{"compound": "NiK2Br5", "space_group": "I4mm", "system": "neutral interstitial K (K(i)), 32-atom cell, from the pure elements", "method": "DFT-r2SCAN", "remark": "doubtful", "E_form [eV]": -3.37}
{"compound": "Sc2YN", "space_group": "R-3m", "system": "neutral Y-on-Sc antisite (Y(Sc)), 36-atom cell, from the pure elements", "method": "DFT-PBEsol", "E_form [eV]": 0.33}
{"compound": "CuAg2FeO4", "space_group": "P2/m", "system": "neutral interstitial O (O(i)), 32-atom cell, from the pure elements", "method": "DFT-PBEsol", "E_form [eV]": 2.06}
{"compound": "Ga2PAs", "space_group": "P21/m", "system": "neutral As vacancy, 32-atom cell, from the pure elements", "method": "DFT-PBEsol", "E_form [eV]": 2.28}
{"compound": "La8RuIrPt2", "space_group": "P2/m", "system": "neutral Ir-on-Pt antisite, 24-atom cell, from the pure elements", "method": "DFT-r2SCAN", "E_form [eV]": 0.49}
{"compound": "strontium scandate (SrSc2O4)", "space_group": "Cmcm", "system": "neutral vacant Sc site (Va(Sc)), 42-atom cell, from the pure elements", "method": "SevenNet-0 (machine-learned potential)", "E_form [eV]": 11.90}
{"compound": "BiAuAs", "space_group": "P2_13", "system": "neutral Au-on-Bi antisite (Au(Bi)), 24-atom cell, from the pure elements", "method": "PET-OMAD-S (machine-learned potential)", "E_form [eV]": 0.93}
{"compound": "K4Ta3BiO12", "space_group": "Im-3m", "system": "neutral Ta vacancy, 40-atom cell, from the pure elements", "method": "DFT-HSE06", "remark": "doubtful: it includes the strain energy of another functional's geometry", "E_form [eV]": 21.25}